Simulation summary

[r²SCAN+SOC] mercury(II) molybdate in C2/c, holes in the valence band: (PF/τ)_max (300 K) = 13 ×10¹⁰ W/(m K² s), (PF/τ)_max (600 K) = 31 ×10¹⁰ W/(m K² s), (PF/τ)_max (900 K) = 41 ×10¹⁰ W/(m K² s)
[r²SCAN+rVV10] zirconium(IV) chloride in P2/c, 300 K: cubic-to-harmonic force ratio in percent at classical thermal displacements = 20, percentage of the inverse lifetime of heat-carrying phonons due to four-phonon collisions = 20, tunnelling contribution as a percentage of thermal conductivity = 17
[r²SCAN] lithium strontium phosphate in P6₁ (remark: without LO-TO splitting): highest optical phonon frequency at Γ = 1112 cm^-1
[r²SCAN] BaAg₂Hg₂O₄ (barium silver mercury oxide) in P4/nbm: ω_max = 615 cm^-1, frequency of the highest longitudinal optical (LO) mode at the Γ point = 615 cm^-1, mean phonon frequency = 220 cm^-1, first-moment Debye temperature = 422 K, maximum phonon gap width Δω_max = 90 cm^-1, phonon zero-point energy EZP = 40.9 meV atom⁻¹